Calculated properties

Task: estimate the DFT-r2SCAN result for Ti2Ni [#140] (lattice parameters set to Hf2Ni values).
Answer: avg. NN distance r_NN 2.677 angstrom and average distance from the Ti site to its 15 nearest neighbors 3.122 angstrom

Task: estimate the DFT-r2SCAN result for RuCu8 [#139] (at 6 GPa).
Answer: electronic density of states near the Fermi level (within about 0.2 eV) 0.619 states/eV per atom

Task: estimate the PET-OMAD-S (machine-learned potential) result for Zr2VB4 [#71].
Answer: G_H 140.1 GPa, Young's modulus E in the Hill approximation 339.2 GPa, Hill-averaged Poisson ratio 0.211, polycrystalline P-wave velocity 7.928 km/s, transverse sound velocity v_t of the polycrystalline aggregate 4.797 km/s and Debye temperature from elastic constants 714.6 K

Q: What does rSCAN give for GaAlAsSb [Pmc21] (remark: doubtful: it includes the strain energy of another functional's geometry)?
A: The formation energy per atom is -0.37 eV atom⁻¹.